Simulation summary

* CH$_3$C(C)CCH* → CH$_3$CC* + CHC* on Ru(0001): rev-vdW-DF2 (remark: this method missed its lab check) activation barrier from the adsorbed reactant 1.25 eV